First-principles data

Task: estimate the r²SCAN result for MgAgAuAl in F4̄3m.
Answer: interband ε2 (0.5 eV) 46, interband ε2 (0.75 eV) 22, interband ε2 (1 eV) 7.8, interband ε2 (1.25 eV) 5.4, interband ε2 (1.5 eV) 8.1 and interband ε2 (2 eV) 31

Task: estimate the r²SCAN+rVV10 result for FrInBi₂ in C2/c.
Answer: interband ε2 (0.5 eV) 4.0, interband ε2 (0.75 eV) 7.4, interband ε2 (1 eV) 7.8, interband ε2 (1.25 eV) 7.2, interband ε2 (1.5 eV) 8.6 and interband ε2 (2 eV) 12

Task: estimate the r²SCAN result for La₅RuAg₂ in Pbam.
Answer: interband ε2 (0.5 eV) 87, interband ε2 (0.75 eV) 54, interband ε2 (1 eV) 36, interband ε2 (1.25 eV) 30, interband ε2 (1.5 eV) 26 and interband ε2 (2 eV) 18

Q: What does r²SCAN give for D011 nickel trialuminide?
A: The interband ε2 (0.5 eV) is 61, the interband ε2 (0.75 eV) is 36, the interband ε2 (1 eV) is 33, the interband ε2 (1.25 eV) is 42, the interband ε2 (1.5 eV) is 42 and the interband ε2 (2 eV) is 26.

Q: What does r²SCAN give for Ba₂ZnGa₃Ge₄ in P4̄m2?
A: The interband ε2 (0.5 eV) is 36, the interband ε2 (0.75 eV) is 29, the interband ε2 (1 eV) is 20, the interband ε2 (1.25 eV) is 15, the interband ε2 (1.5 eV) is 16 and the interband ε2 (2 eV) is 24.

Task: estimate the r²SCAN result for CrAgAl₂ in P4/mmm.
Answer: interband ε2 (0.5 eV) 62, interband ε2 (0.75 eV) 56, interband ε2 (1 eV) 37, interband ε2 (1.25 eV) 21, interband ε2 (1.5 eV) 16 and interband ε2 (2 eV) 20

Task: estimate the r²SCAN result for Pd₉Al₂Te in P4/mmm.
Answer: interband ε2 (3 eV) 13 and interband ε2 (5 eV) 5.3

Q: What does r²SCAN give for La₄NSeS₂ in P2/m?
A: The interband ε2 (3 eV) is 2.8 and the interband ε2 (5 eV) is 5.0.

Task: estimate the r²SCAN+rVV10 result for Ba₄In₆Bi₇ in Im3̄m.
Answer: interband ε2 (3 eV) 15 and interband ε2 (5 eV) 4.0

Q: What does r²SCAN give for Ir₄CuAl₅ in P4/mmm?
A: The interband ε2 (0.5 eV) is 34, the interband ε2 (0.75 eV) is 34, the interband ε2 (1 eV) is 31, the interband ε2 (1.25 eV) is 32, the interband ε2 (1.5 eV) is 30 and the interband ε2 (2 eV) is 17.

Task: estimate the r²SCAN result for La₅Ni₂Au₅ in C2/m.
Answer: interband ε2 (3 eV) 7.7 and interband ε2 (5 eV) 6.4

Task: estimate the r²SCAN result for Sr₂Cu₆Ge₂P₃ in I4/mmm.
Answer: interband ε2 (0.5 eV) 45, interband ε2 (0.75 eV) 24, interband ε2 (1 eV) 20, interband ε2 (1.25 eV) 13, interband ε2 (1.5 eV) 8.2 and interband ε2 (2 eV) 11